First-principles data

| Crystal | Case | Method | Result |
|---|---|---|---|
| gaseous SiBr2I⁻ | singlet, anion of: dibromoiodosilyl radical | ωB97X-D3(BJ) | Si-Br distance (center to ligand) 2.350 Å; Si-I distance 2.579 Å; Br-Si-Br angle 97 degrees; Br-Si-I angle 97 degrees |
| the intermediate in the aqueous cleavage of the Si-Br bond of SiH3-Br by acid hydrolysis with H3O⁺ | 3 further explicit waters, etchant at 1 mol/L, associative path; at this point: adduct | B3LYP-D4/C-PCM | Si-Br distance (bond to the leaving group) 2.550 Å; Si-O distance (new bond) 1.975 Å; angle between the new bond and the bond to the leaving group 176 degrees |